Task: estimate the r²SCAN+rVV10 result for Co adatom on free-standing graphene with a divacancy (where it lands) (remark: the spin state depends on the k-mesh).
Answer: Hirshfeld magnetic moment of Co 1.37 μ_B and total magnetic moment 1 μ_B